Computed values

Task: estimate the r²SCAN+rVV10 result for CeCuBr₆ (#12).
Answer: net magnetic moment 0.00 μB/atom